{"formula": "clean (110) surface of RuAl", "case": "surface Ru atom (bonded to 6 Al and 4 Ru, and to 2 Cl of the adsorbate; 0.2 Å above the adsorbate-free surface's top heavy atom) beside reacted WCl6 (split into Cl4W (on Al and Ru) and 2 × Cl (on Al and Ru)), coverage 1.00 per nm²", "xc": "RPBE ΔSCF on r2SCAN+rVV10 geometries", "remark": "its lab check passed, but had no case like this; other products may be lower", "E_B(Ru 3d5/2) − E_B(substrate Ru 3d5/2) [eV]": 0.19}